DFT results

HSE06 hybrid DFT predicts that Hg3ZnSe3Te (Pm) (on the lattice of Cd3ZnSe3Te) has a calculated band gap of 0.4 eV.